DFT results

Within TASK on r2SCAN geometries, 1.4×10²¹ cm⁻³ Cd-doped InAlP$_2$ (P-4m2 host, Al-site dopant fraction 12.5%) (ordered alloy, periodically repeated neutral dopants, lattice constants fixed at the undoped r2SCAN values, no SOC) (remark: not checked against measurements; the band is ill-defined at some k-points) is found to have an energy difference between the valence band edge and the Fermi level (E$_v$ − E$_F$) of 0.221 eV and an energy difference between the conduction band edge and the Fermi level (E$_c$ − E$_F$) of 2.771 eV. Within LAK on r2SCAN geometries, the F-43m InSb host with cadmium incorporated at 6.25% of the indium lattice positions (9.0×10²⁰ cm⁻³) (ordered neutral dopants, r2SCAN+rVV10 lattice parameters of the pristine host, spin-orbit coupling neglected) (remark: not checked against measurements) is found to have an energy difference between the valence band edge and the Fermi level (E$_v$ − E$_F$) of 0.288 eV and an energy difference between the conduction band edge and the Fermi level (E$_c$ − E$_F$) of 0.643 eV. Within HSE06 on r2SCAN geometries, ZnSe (F-43m) with 6.25% of the Zn atoms replaced by Li (1.4×10²¹ cm⁻³) (periodic dopants in charge state q = 0, undoped lattice parameters from r2SCAN, w/o SOC) (remark: not checked against measurements) is found to have an energy difference between the valence band edge and the Fermi level (E$_v$ − E$_F$) of 0.221 eV and an energy difference between the conduction band edge and the Fermi level (E$_c$ − E$_F$) of 2.705 eV. the F-43m InSb host with beryllium incorporated at 1.56% of the indium lattice positions (2.3×10²⁰ cm⁻³) (ordered neutral dopants, r2SCAN+rVV10 lattice parameters of the pristine host, spin-orbit coupling neglected) was studied in TASK on r2SCAN geometries (remark: not checked against measurements), where its rigid-band Fermi energy measured downward from the valence band edge of the dopant-free host at matched hole density equals 0.134 eV and its rigid-band DOS at E$_F$ of the host at the same p-type carrier concentration equals 2.6e+21 per eV per cm³.